- amorphous InGaZnO4 of low density (4.75 g/cm³), O atom (bonded to 2 In and 1 Ga; 2.82 Å from the defect) at an O vacancy (charge 0; the missing O was bonded to 2 In and 1 Ga; nearest metals Ga at 1.4 Å, In at 1.7 Å, In at 2.3 Å, Ga at 3.3 Å and Zn at 3.8 Å): r²SCAN (remark: not checked against measurements; a learned potential made the glass; with the core hole its sign may differ) O 1s BE shift (initial state only) vs. mean O BE of the defect-free film -0.08 eV, initial-state O 1s core-level binding energy shift relative to the same atom in the defect-free structure 0.08 eV